Calculated properties

BaAgZn2Ga in C2 by PBEsol -> DOS within ~0.4 eV of E_F 0.527 states/eV per atom
Sc₂NO in C2/c, No. 15 by HISS -> DOS within ~0.4 eV of E_F 0.210 states/eV per atom
AsP in P3m1, No. 156, Vac(P)× center, 36 atoms/cell by LDA -> DOS within ~0.4 eV of E_F 0.226 states/eV per atom
CuAu-I-type PtMn, Al(Pt) center, site fraction 1/16 by r²SCAN (remark: doubtful: the run may have ended in a false, metastable or unconverged electronic or spin state) -> DOS within ~0.4 eV of E_F 0.335 states/eV per atom, largest local magnetic moment (spin contribution) 4.092 μB
hP12-WB2 in P63/mmc by MS1 -> DOS within ~0.4 eV of E_F 0.256 states/eV per atom
SnPtSe4 in P-3m1 by rVV10 -> DOS within ~0.4 eV of E_F 0.216 states/eV per atom
TaIrCu₄ in F4̄3m, No. 216, Ta(Ir)× center, 24 atoms/cell by HSE06 -> DOS within ~0.4 eV of E_F 0.476 states/eV per atom
Pd₄NiAl₅ in P4/mmm, No. 123 by PBEsol -> DOS within ~0.4 eV of E_F 0.345 states/eV per atom
Ag₅F₆ in C2/m, No. 12 by r²SCAN -> DOS within ~0.4 eV of E_F 0.432 states/eV per atom
AgCu₄Al₃ in P3m1, No. 156, Au(Cu) center (next to 6 Al and 6 Cu), 6.25% Au-doped by HSE06 -> DOS within ~0.4 eV of E_F 0.230 states/eV per atom
Zr10FeSb5 in C2, Sc substituting for Zr (6-fold site), 1 in 20 by HSE12s -> DOS within ~0.4 eV of E_F 0.519 states/eV per atom, largest local magnetic moment (spin contribution) 3.464 μB
MgSn₂ in R32, No. 155 by r²SCAN (remark: doubtful) -> DOS within ~0.4 eV of E_F 0.413 states/eV per atom
BaIr₈P₄ in P1̄, No. 2, S(P) center, site fraction 1/8 by TM -> DOS within ~0.4 eV of E_F 0.426 states/eV per atom
La₂Cu₂P₃ in P1̄, No. 2, Vac(La)× center (10-fold site), 28 atoms/cell by r²SCAN -> DOS within ~0.4 eV of E_F 0.436 states/eV per atom
Ca2Au9Sn in C2/m by OFR2 -> DOS within ~0.4 eV of E_F 0.373 states/eV per atom
Ti3ZnN in Cmcm by PBEsol -> DOS within ~0.4 eV of E_F 0.711 states/eV per atom
ZrMo2N3 in P63/mcm, B substituting for N, 16.7% B by r²SCAN+SOC -> DOS within ~0.4 eV of E_F 0.333 states/eV per atom
NpSi₃ in P4/mmm, No. 123, Vac(Si)× center (site 2 of 2), 32 atoms/cell by r²SCAN -> DOS within ~0.4 eV of E_F 0.660 states/eV per atom, spin polarisation of the electronic states near the Fermi level 0.35 %, largest local magnetic moment (spin contribution) 3.200 μB
Hf₂Ti₃Al₂C₃ in R3m, No. 160, N(C) center (next to 6 Hf), site fraction 1/12 by SOGGA11 -> DOS within ~0.4 eV of E_F 0.338 states/eV per atom
Ba₅Al₅Sn in P6̄m2, No. 187, Cd(Sn) center, site fraction 1/4 by OFR2 -> DOS within ~0.4 eV of E_F 0.502 states/eV per atom
Ta₂WMo₂ in Fmm2, No. 42, Ta(W)× center, 35 atoms/cell by HSE06 -> DOS within ~0.4 eV of E_F 0.539 states/eV per atom
LaYAgZn in P4mm, No. 99 by rev-vdW-DF2 -> DOS within ~0.4 eV of E_F 0.939 states/eV per atom
IrCo₆Ni in P6̄m2, No. 187 by PBEsol -> DOS within ~0.4 eV of E_F 1.090 states/eV per atom, spin polarisation of the electronic states near the Fermi level -23.38 %, largest local magnetic moment (spin contribution) 1.623 μB
TiMo₃S₂Se₆ in P3m1, No. 156, Bi(Mo) center (site 2 of 3), site fraction 1/12 by HSE06 -> DOS within ~0.4 eV of E_F 0.185 states/eV per atom